Computed values

Calculations on Al3Pt4TiY2 in P-4m2, No. 115 with r2SCAN yield a ρλ along the worst axis of 377 ×10⁻¹⁶ Ω m².
Calculations on HfMg15 in P-6m2, No. 187 with r2SCAN yield a ρλ along the worst axis of 32.7 ×10⁻¹⁶ Ω m².
Calculations on Y8Ge3SeS4 in R-3m, No. 166 with r2SCAN yield a ρλ along the worst axis of 27.6 ×10⁻¹⁶ Ω m².
With r2SCAN, we obtain for V2BC in Cmcm, No. 63 a ρλ along the worst axis of 12.8 ×10⁻¹⁶ Ω m².
With r2SCAN, we obtain for Ni7Ti3As4 in C2/m, No. 12 a ρλ along the worst axis of 29.1 ×10⁻¹⁶ Ω m².
Calculations on Ga3PdZr3 in C2/m, No. 12 with r2SCAN yield a ρλ along the worst axis of 27.9 ×10⁻¹⁶ Ω m².
Calculations on TiZrY in Pmmn, No. 59 with r2SCAN yield a ρλ along the worst axis of 126 ×10⁻¹⁶ Ω m².
Calculations on MgY4 in I4/mmm, No. 139 with r2SCAN yield a ρλ along the worst axis of 76.9 ×10⁻¹⁶ Ω m² and a transport spin polarization of 8 %.